First-principles data

Measurements on YTaO4 (phase not stated) find an optical gap of 5.1 eV (undoped, absorption and luminescence spectra).
Q: What does HSE06@PBE give for the (100) surface of YTaO4 in I-4m2 (4.0 Å film)?
A: The calculated bandgap energy is 6.0 eV.

Q: What does BLYP give for WAl4 in I4/m?
A: The calculated bandgap energy is 0.0 eV.